Computed values

EuPtSbO6 (space group P-31c)
functional: r2SCAN
effective density of valence states at 300 K: 2.5e+20 per cm³
distance to the next valence band of its spin: 0.01 eV
distance to the valence top of the other spin: 0.17 eV

Sr2Cu3O4Br2 (space group I4/mmm)
functional: r2SCAN
effective density of valence states at 300 K: 7.2e+19 per cm³
distance to the next valence band of its spin: 0.94 eV
distance to the valence top of the other spin: 0.52 eV

BaCrWO6 (space group C2)
functional: r2SCAN+U
effective density of valence states at 300 K: 5.6e+20 per cm³
distance to the next valence band of its spin: 0.20 eV
distance to the valence top of the other spin: 0.78 eV

In2GaTiBr6 (space group P-1)
functional: r2SCAN+U+rVV10
effective density of valence states at 300 K: 4.5e+19 per cm³
distance to the next valence band of its spin: 0.45 eV
distance to the valence top of the other spin: 0.51 eV

Na2Sc2PaSe6 (space group C2/m)
functional: r2SCAN+rVV10
effective density of valence states at 300 K: 1.2e+21 per cm³
distance to the next valence band of its spin: 1.71 eV
distance to the valence top of the other spin: 1.61 eV

Na2Li2MnO4 (space group C2/m)
functional: r2SCAN+U
effective density of valence states at 300 K: 1.8e+20 per cm³
distance to the next valence band of its spin: 0.30 eV
distance to the valence top of the other spin: 0.19 eV

CuMg30NiO32 (space group P4/mmm)
functional: r2SCAN+U
effective density of valence states at 300 K: 6e+20 per cm³
distance to the next valence band of its spin: 1.09 eV
distance to the valence top of the other spin: 0.52 eV

Na2LiGdBr6 (space group R3)
functional: r2SCAN+rVV10
effective density of valence states at 300 K: 4.9e+19 per cm³
distance to the next valence band of its spin: 0.02 eV
distance to the valence top of the other spin: 0.11 eV

Cs2CdFe3F12 (space group C2/m)
functional: r2SCAN+U
effective density of valence states at 300 K: 1.1e+21 per cm³
distance to the next valence band of its spin: 2.96 eV
distance to the valence top of the other spin: 1.68 eV

KTl2VCl6 (space group R-3)
functional: r2SCAN+U+rVV10
effective density of valence states at 300 K: 5.5e+20 per cm³
distance to the next valence band of its spin: 0.00 eV
distance to the valence top of the other spin: 0.63 eV

TbYCr2O8 (space group F222)
functional: r2SCAN+U
effective density of valence states at 300 K: 5.1e+20 per cm³
distance to the next valence band of its spin: 0.01 eV
distance to the valence top of the other spin: 2.10 eV

Tl2MnCl5 (space group Cm)
functional: r2SCAN+U+rVV10
effective density of valence states at 300 K: 6.5e+19 per cm³
distance to the next valence band of its spin: 0.46 eV
distance to the valence top of the other spin: 0.58 eV